Calculated properties

When gaseous As(OH)(OiPr)2 (name: hydroxydiisopropoxyarsine) is calculated with ωB97X-D3(BJ), the shortest As–O bond length (central atom to ligand) is 1.766 Å, the center-to-ligand d_max(As–O) is 1.787 Å, the smallest O–As–O valence angle is 91 ° and the θ_max(O–As–O) is 103 °.